Simulation summary

Within r²SCAN, V₅Ir (Cmmm) is found to have a ρ of 9.34 g/cm³, an E_compound − E_competing phases of 41 meV atom⁻¹, a cohesion energy of 5.41 eV/atom and a D(E_F) of 0.68 per eV per atom.
ScZr3Co2 (Cmme) was studied in r²SCAN, where its ρ equals 6.49 g/cm³, its E_compound − E_competing phases equals 87 meV atom⁻¹, its cohesion energy equals 5.24 eV/atom and its D(E_F) equals 0.89 per eV per atom.
Within r²SCAN+rVV10, NaCl-type ZrAs (NM calculation) is found to have a ρ of 6.84 g/cm³, a cohesion energy of 5.81 eV/atom and a D(E_F) of 0.497 per eV per atom.
Within r²SCAN+U, Li3FeCr2O6 (C2/m) is found to have a ρ of 4.32 g/cm³ and an E_compound − E_competing phases of 9 meV atom⁻¹.